Calculated properties

| Crystal | Space group | Theory | Result |
|---|---|---|---|
| AlCuW | P3112, No. 151 | EAM (force field) | second-order elastic constant C44 30.93 GPa; Poisson's ratio (Voigt–Reuss–Hill average) 0.383; polycrystalline P-wave velocity 4.106 km/s; speed of sound (shear waves, polycrystal) 1.787 km/s; θ_D from the mean sound velocity 240.8 K |
| In6PtSr2 | P-3m1, No. 164 | PET-OMat-S (machine-learned potential) | second-order elastic constant C44 12.68 GPa; Poisson's ratio (Voigt–Reuss–Hill average) 0.361; polycrystalline P-wave velocity 2.934 km/s; speed of sound (shear waves, polycrystal) 1.368 km/s; θ_D from the mean sound velocity 152.9 K |
| CdRb2F4 | I4/mmm, No. 139 | PET-MAD-S 1.6 (machine-learned potential) | second-order elastic constant C44 12.81 GPa; Poisson's ratio (Voigt–Reuss–Hill average) 0.319; polycrystalline P-wave velocity 3.903 km/s; speed of sound (shear waves, polycrystal) 2.011 km/s; θ_D from the mean sound velocity 250.3 K |
| Y3Pd2 | P4/mbm | MEAM (force field) | second-order elastic constant C44 80.48 GPa; Poisson's ratio (Voigt–Reuss–Hill average) 0.265; polycrystalline P-wave velocity 4.936 km/s; speed of sound (shear waves, polycrystal) 2.793 km/s; θ_D from the mean sound velocity 323.8 K |
| AuPtW | P4/nmm, No. 129 | PET-OMat-S (machine-learned potential) | second-order elastic constant C44 31.45 GPa; Poisson's ratio (Voigt–Reuss–Hill average) 0.379; polycrystalline P-wave velocity 3.701 km/s; speed of sound (shear waves, polycrystal) 1.634 km/s; θ_D from the mean sound velocity 215.8 K |
| Ag5Pt | P-62m, No. 189 | PET-OMAD-S (machine-learned potential) | second-order elastic constant C44 39.40 GPa; Poisson's ratio (Voigt–Reuss–Hill average) 0.352; polycrystalline P-wave velocity 3.886 km/s; speed of sound (shear waves, polycrystal) 1.858 km/s; θ_D from the mean sound velocity 245.4 K |
| Al3InP2Sb2 | P3m1, No. 156 | SevenNet-l3i5 (machine-learned potential) | second-order elastic constant C44 23.39 GPa; Poisson's ratio (Voigt–Reuss–Hill average) 0.302; calculated Vickers hardness (empirical relation) 3.985 GPa; polycrystalline P-wave velocity 4.886 km/s; speed of sound (shear waves, polycrystal) 2.601 km/s; θ_D from the mean sound velocity 289.6 K |
| Ga2NbZr3C2 | P3m1, No. 156 | PET-OMAD-S (machine-learned potential) | second-order elastic constant C44 94.11 GPa; Poisson's ratio (Voigt–Reuss–Hill average) 0.237; polycrystalline P-wave velocity 5.934 km/s; speed of sound (shear waves, polycrystal) 3.482 km/s; θ_D from the mean sound velocity 457.2 K |
| CuGaSe2 (copper gallium diselenide) | I-42m, No. 121 | DFT-HSE06 | second-order elastic constant C44 1.49 GPa; Poisson's ratio (Voigt–Reuss–Hill average) 0.362 |
| CsSrSb | P4/nmm | DFT-PBEsol | second-order elastic constant C44 4.50 GPa; Poisson's ratio (Voigt–Reuss–Hill average) 0.300; polycrystalline P-wave velocity 2.520 km/s; speed of sound (shear waves, polycrystal) 1.347 km/s; θ_D from the mean sound velocity 124.8 K |
| Ir2TiScLa | I-4m2, No. 119 | MACE-MPA-0 (machine-learned potential) | second-order elastic constant C44 15.72 GPa; Poisson's ratio (Voigt–Reuss–Hill average) 0.406; polycrystalline P-wave velocity 3.821 km/s; speed of sound (shear waves, polycrystal) 1.517 km/s; θ_D from the mean sound velocity 184.6 K |
| AlIn2PAs2 | I-4m2, No. 119 | PET-OMAD-S (machine-learned potential) | second-order elastic constant C44 38.69 GPa; Poisson's ratio (Voigt–Reuss–Hill average) 0.295; calculated Vickers hardness (empirical relation) 4.408 GPa; polycrystalline P-wave velocity 4.593 km/s; speed of sound (shear waves, polycrystal) 2.475 km/s; θ_D from the mean sound velocity 279.8 K |